Calculated properties

1. an isolated pair of neutral Mo and I atoms, lowest electronic state found, head-on collision, by centre-of-mass energy: scalar-relativistic CCSD(T) (remark: not checked against measurements) closest-approach distance at 1000 eV 0.711 Å, closest-approach distance at 3000 eV 0.510 Å
2. an isolated pair of neutral Ga and Pt atoms, lowest electronic state found, head-on collision, by centre-of-mass energy: scalar-relativistic Hartree-Fock (remark: not checked against measurements) closest-approach distance at 300 eV 0.900 Å, closest-approach distance at 1000 eV 0.669 Å, closest-approach distance at 3000 eV 0.4945 Å